DFT results

Within optB86b-vdW, a two-dimensional crystal of ordered AlTe₀.₅Se₀.₅ (remark: doubtful) is found to have an electron affinity (EA) of 3.79 eV. K3TeH in Pm-3m was studied in GGA-PBEsol, where its volume per atom equals 29.5 Å^3/atom. the orthorhombic PtSi(0 0 1) surface (film 8.9 angstroms in thickness) was studied in PET-OMAD-S (machine-learned potential), where its specific surface energy equals 1.68 J/m². A sheet of Sn2BiSb3Te8 in Cm (1 layer) was studied in revPBE, where its electron affinity (EA) equals 4.21 eV.